crystal	symmetry	functional	result
C7H5FO3	P21/c	r²SCAN+rVV10	mean Bader charge (C) 0.40 e; mean Bader charge (H) 0.31 e; mean Bader charge (O) -1.22 e; mean Bader charge (F) -0.69 e
Rb2AgAsS4	P-1	r²SCAN+rVV10	mean Bader charge (Rb) 0.83 e; mean Bader charge (Ag) 0.39 e; mean Bader charge (As) 1.19 e; mean Bader charge (S) -0.81 e
LiAu6In	P-6m2	DFT-r2SCAN	mean Bader charge (Li) 0.89 e; mean Bader charge (Au) -0.31 e; mean Bader charge (In) 0.99 e
Sc9MgHf2	P4/mmm	DFT-r2SCAN	mean Bader charge (Sc) 0.71 e; mean Bader charge (Mg) -0.91 e; mean Bader charge (Hf) -2.75 e
BaTb2PdO5	P4/mbm	DFT-r2SCAN	mean Bader charge (Ba) 1.54 e; mean Bader charge (Tb) 2.15 e; mean Bader charge (Pd) 0.74 e; mean Bader charge (O) -1.31 e
La17Al4Si9N33	F-43m	DFT-r2SCAN	mean Bader charge (La) 1.94 e; mean Bader charge (Al) 2.47 e; mean Bader charge (Si) 3.13 e; mean Bader charge (N) -2.15 e
MnCoB2	Amm2	DFT-r2SCAN	mean Bader charge (Mn) 0.84 e; mean Bader charge (Co) 0.29 e; mean Bader charge (B) -0.56 e
As8Se3	R-3m	r²SCAN+rVV10	mean Bader charge (As) 0.16 e; mean Bader charge (Se) -0.41 e
La2Pd5Si	I4mm	DFT-r2SCAN	mean Bader charge (La) 1.63 e; mean Bader charge (Pd) -0.78 e; mean Bader charge (Si) 0.65 e
Sc3Cu2Ga7	R-3m	DFT-r2SCAN	mean Bader charge (Sc) 1.42 e; mean Bader charge (Cu) -0.46 e; mean Bader charge (Ga) -0.48 e
Sc5Al2As	I4/mcm	DFT-r2SCAN	mean Bader charge (Sc) 1.21 e; mean Bader charge (Al) -2.03 e; mean Bader charge (As) -2.02 e
Y4Te2SeS	P2/m	r²SCAN+rVV10	mean Bader charge (Y) 1.64 e; mean Bader charge (Te) -1.46 e; mean Bader charge (Se) -1.73 e; mean Bader charge (S) -1.92 e
Hf5TiZn4	P4/mmm	DFT-r2SCAN	mean Bader charge (Hf) 0.78 e; mean Bader charge (Ti) 0.45 e; mean Bader charge (Zn) -1.09 e
C14H26Cl8Cu2N4O2	P-1	r²SCAN+rVV10	mean Bader charge (N) -1.23 e; mean Bader charge (H) 0.29 e; mean Bader charge (Cu) 1.07 e; mean Bader charge (C) 0.22 e; mean Bader charge (O) -1.21 e; mean Bader charge (Cl) -0.68 e
Ca3Au4Zn2	C2/m	DFT-r2SCAN	mean Bader charge (Ca) 1.44 e; mean Bader charge (Au) -1.13 e; mean Bader charge (Zn) 0.11 e
Pt5Cu2Sn	Pbam	DFT-r2SCAN	mean Bader charge (Pt) -0.40 e; mean Bader charge (Cu) 0.43 e; mean Bader charge (Sn) 1.12 e